First-principles data

Cu(Me-amd) adsorbed on Al-terminated θ-CuAl2(001) precovered with 15.7 Al per nm², 1.46 nm² cell, Me-amd: N,N'-dimethylacetamidinate by rev-vdW-DF2 (remark: this method missed its lab check on clean surfaces; the surface itself rearranges; an adsorbed state may be short-lived) => energy of adsorption (negative = exothermic) -4.80 eV
HZO (space group P-1, #2), Co at the Hf position, an ordered alloy by DD-RSH-CAM => nearest-neighbour Co–O distance, charge state +2 1.78 Å, off-center displacement of Co (charge state +2) 0.65 Å, nearest-neighbour Co–O distance, charge state 0 1.87 Å, off-center displacement of Co (charge state 0) 0.34 Å, nearest-neighbour Co–O distance, charge state -1 1.88 Å, off-center displacement of Co (charge state -1) 0.21 Å
amorphous InGaZnO_x (In/Ga/Zn molar ratio 10/1/1), O atom (bonded to 3 In and 1 Ga; 2.85 Å from the defect) at interstitial H (charge -1; as a hydroxyl; nearest metals In at 2.5 Å, In at 2.7 Å, In at 2.8 Å, Ga at 2.8 Å and Ga at 2.9 Å) by HSE06 on r2SCAN geometries (remark: such values missed their lab check; a learned potential made the glass; it may ionize in a larger cell; metals trap two of the electrons, and in HSE06 such forms are almost never as stable as charge +1) => oxygen-17 quadrupolar coupling C_Q 5.14 MHz
rutile titanium dioxide (space group P42/mnm, #136), Fe at the Ti position, net spin 4 μB at charge 0 and 5 μB at charge -1 by DD-r2SCAN (remark: depends on the cell's size; the host also self-traps holes; such values missed their lab check) => optical ionization energy (vertical) for hole detrapping from charge 0 1.99 eV
bare InP(110), neutral Cd atom on In's site, 1.47 nm² cell by RPBE//r2SCAN+rVV10 (remark: r2SCAN+rVV10 missed its lab check) => surface segregation energy from the 6th atomic layer, negative if favorable -0.18 eV, E(layer 2) − E(layer 6) 0.01 eV, E(layer 3) − E(layer 6) 0.01 eV, E_seg(6→4), negative = favourable 0.00 eV
reaction Hf(CH3)2Cp2* + H* → Hf(CH3)Cp2* + CH4* on Hf/N-terminated HfN(100) by harmonic transition-state theory on rev-vdW-DF2 (remark: this method missed its lab check on barriers; an adsorbed state has a lower form, perhaps behind a barrier; further bonds break past the saddle) => log10 k_fwd (s⁻¹ per site, unit coverages) at 200 °C -6.3, log10 k_fwd (s⁻¹ per site, unit coverages) at 300 °C -3.1, log10 k_fwd (s⁻¹ per site, unit coverages) at 400 °C -0.9
H2O2(ads) → OOH(ads) + H(ads) on Me-amd-precovered (2.5 nm⁻²) Ir(111), 1.61 nm² cell, Me-amd: N,N'-dimethylacetamidinate by r2SCAN+rVV10//rev-vdW-DF2 (remark: the same calculation in rev-vdW-DF2 missed its lab check on clean surfaces' barriers) => energy barrier for the surface reaction from the adsorbed initial state 0.41 eV
CH3N(CH2)CH2(ads) → CH3N(CH)CH2(ads) + H(ads) on Al-terminated NiAl(100) by harmonic transition-state theory on rev-vdW-DF2 (remark: this method missed its lab check on barriers) => log10 of the forward rate constant in s⁻¹ at 200 °C 2.7, log10 of the forward rate constant in s⁻¹ at 300 °C 4.7, log10 of the forward rate constant in s⁻¹ at 400 °C 6.1, log10 of the site-normalized backward rate constant in s⁻¹ at unit coverages, 300 °C 3.1
gaseous IrMeCl3, name: trichloro(methyl)iridium by G0W0@ωB97X-D3(BJ)//ωB97X-D3(BJ) (remark: not checked against measurements) => IE of occupied level 13, numbered from the top with degenerate levels merged 14.5 eV, IE of occupied level 14, numbered from the top with degenerate levels merged 14.5 eV, IE of occupied level 15, numbered from the top with degenerate levels merged 14.9 eV, IE of occupied level 16, numbered from the top with degenerate levels merged 15.6 eV, IE of occupied level 17, numbered from the top with degenerate levels merged 23.3 eV, IE of occupied level 18, numbered from the top with degenerate levels merged 24.8 eV
reaction NiCp(NO)* → Ni(Cp)* + NO* on Ni/Si-terminated NiSi(111) precovered with 2.6 Si per nm², 1.16 nm² cell by optB88-vdW//rev-vdW-DF2 (remark: the same calculation in rev-vdW-DF2 missed its lab check on clean surfaces' barriers) => transition-state level on the energy profile, with the gas-phase reactant as zero -1.79 eV, ΔETS relative to the clean surface (gas-phase reference for both) 0.79 eV
the first intermediate in the aqueous cleavage of the Si-Si bond of SiH(SiH3)F-SiH3 (a cluster model of silicon) by NH2O⁻, 3 further explicit waters, etchant at 1 mol/L, associative path; at this point: adduct by B3LYP-D4/C-PCM => internuclear distance of the scissile Si–Si bond to the leaving group 2.359 Å, d(Si–O) of the new bond 1.858 Å, angle subtended at the central atom by the added group and the leaving group 89 degrees
tantalum nitride (space group P-6m2, #187), freestanding 1.3 nm thick membrane with (0001) surface orientation, made, 9 atomic layers, both faces Ta-terminated, with 6.7 H atoms/nm² adsorbed in an ordered layer on the top face by PBEsol on rescaled r2SCAN geometries (remark: not checked against measurements) => hydrogen adsorption energy ΔE_ads per adatom (referenced to ½ H2, negative if favorable, without zero-point correction) -1.45 eV
hydroxylated (0001) surface of hexagonal La2O3 with 10.0 OH groups per nm², C atom (in C3H7AlO; bonded to H, O and 2 C) of the adsorbed product of the step O-H* + O-AlMe(OiPr)* → (O)2Al(OiPr)* + CH4 (earlier: AlMe2(OiPr) monomer binds at O-H and loses Me as CH4), coverage 0.83 per nm² by PBEsol ΔSCF on r2SCAN+rVV10 geometries (remark: its lab check passed, but had no case like this; one of several forms of this termination; the surface is metastable, as it has a lower form; the product may have lower forms; a little less sure, as it converged slowly) => C 1s BE (vs. E_vac of the adsorbate-free surface, one-point calibration to experiment) 290.54 eV
β-silicon nitride, Si antisite on the N site complexed with Ti at the Si position, charge +3, spin 1, on the N site with 3 Si at a mean 1.74 Å, about Cs symmetry, nucleus: Si with 3 N at 1.70 to 1.75 Å, 2.71 Å from the atom with the most spin, mean of 2 alike by DD-PBE0 on HSE06 geometries => Voronoi atomic spin population ρ 0.047 electrons
polar orthorhombic (Pca21) HfO2 with Y on 6.25% of the cation sites and compensating vacancies on 1.56% of the O sites, (001) film at 0% biaxial strain, one quasi-random Hf30Y2O63 cell, uniform polarization reversal with oxygen crossing the cation planes, through Pbcm by PBEsol (remark: the same calculation in r2SCAN+rVV10 missed its lab check; real films switch at far lower fields) => forward-switching intrinsic Ec, from the steepest gradient of the energy–polarization path 19.0 MV/cm, backward-switching intrinsic Ec, from the steepest gradient of the energy–polarization path 18.7 MV/cm
CH3 adsorbed on Al/Rh-terminated RhAl(110) precovered with 9.9 Al per nm², 1.01 nm² cell by optB88-vdW//rev-vdW-DF2 (remark: the same calculation in rev-vdW-DF2 missed its lab check on clean surfaces) => energy of adsorption (negative = exothermic) -2.81 eV, shift in adsorption energy vs. the clean surface (positive if weaker) -0.98 eV
substitutional Te at one Se site next to a vacant Se site in the same Se plane of freestanding single-layer 2H-WSe2 by r2SCAN+rVV10 (remark: not checked against measurements) => charge-neutral formation energy, solid Te and solid Se references 3.74 eV
w-aluminum nitride, B at the Al position complexed with Li at the Al position, charge -2, C1 symmetry by r2SCAN => shortest B–N bond length at the defect 1.542 Å, net integrated spin magnetization 0 μB
monoclinic ZrO2 (space group P21/c), vanadium (V, which isn't a vacancy) on Zr's site, net spin 1 μB at charge 0 and 2 μB at charge -1 by DD-r2SCAN (remark: the host also self-traps holes; such values missed their lab check) => 0 K emission peak width (FWHM) for capture of a VBM hole by the -1 charge state 0.47 eV
zinc-blende InP (space group F-43m), S on P's site next to a vacancy of In, in its lowest form at each charge by r2SCAN => min eig(Pij), elastic dipole tensor, q = -2, EF − E_VBM = 0 (positive for expansion) -8.6 eV, middle eigenvalue of the elastic dipole tensor, charge state -2, EF at the valence band maximum (positive for lattice expansion) -8.6 eV, P1 in the -2 charge state for EF = Ev (elastic dipole principal values ordered P1 ≥ P2 ≥ P3, positive for dilatation of the crystal) -7.4 eV
Eu-doped m-Hf0.5Zr0.5O2 (P21/c), 12.5 cat% Eu, with 3.12% compensating O vacancies, stress-free, one quasi-random Hf14Zr14Eu4O62 cell by r2SCAN+rVV10 => average dynamical charge of Eu, Born (transverse) 4.02 e, average dynamical charge of Hf, Born (transverse) 5.12 e, average dynamical charge of Zr, Born (transverse) 5.19 e, average dynamical charge of O, Born (transverse) -2.59 e
ditantalum nitride (space group P-3m1, #164), freestanding 1.24 nm thick membrane with (10-10) surface orientation, made, 14 atomic layers, both faces Ta-terminated and cut 0.89 Å above the next Ta layer by RPBE on rescaled r2SCAN geometries (remark: not checked against measurements) => excess energy with respect to bulk at 0 K with metallic tantalum as the reference for surplus atoms 0.335 eV atom⁻¹, nominal-area surface energy γ (0 K, excess atoms at the chemical potential of bulk Ta metal) 2.45 J/m2
the reaction Co(PF3)4* → Co(PF3)3* + PF3* on Co(0001) by harmonic transition-state theory on optB88-vdW//rev-vdW-DF2 (remark: the same calculation in rev-vdW-DF2 missed its lab check on barriers) => log10 of the forward rate constant in s⁻¹ at 200 °C 7.0, log10 of the forward rate constant in s⁻¹ at 300 °C 8.1, log10 of the forward rate constant in s⁻¹ at 400 °C 8.9
gas-phase conversion of GeClI3 to GeI4 via protonolysis by HI with release of HCl by transition-state theory with Eckart tunneling on PW6B95-D3(BJ)//ωB97X-D3(BJ) (remark: the same calculation in ωB97M-V missed its lab check on rates) => log10(k∞/cm³ molecule⁻¹ s⁻¹) at 100 °C -31.9, log10(k∞/cm³ molecule⁻¹ s⁻¹) at 200 °C -28.0, log10(k∞/cm³ molecule⁻¹ s⁻¹) at 300 °C -25.4, log10(k∞/cm³ molecule⁻¹ s⁻¹) at 400 °C -23.6